Computed values

- hydroxylated (-111) surface of monoclinic HfO2 with 2.3 terminal and 2.3 bridging OH groups per nm², surface O atom (bonded to W of the adsorbate; accepting an H bond from O; 0.7 Å above the adsorbate-free surface's top heavy atom) beside the adsorbed product of the step O-H* + WCl5 → O-WCl4* + HCl, coverage = 0.76/nm2: PBEsol ΔSCF on r2SCAN+rVV10 geometries (remark: its lab check passed, but had no case like this; the product may have lower forms) core-level O 1s binding energy (from the vacuum level of the adsorbate-free surface, calibrated to one measured line) 536.30 eV, core-level O 1s binding-energy shift (relative to the substrate's own line) 0.95 eV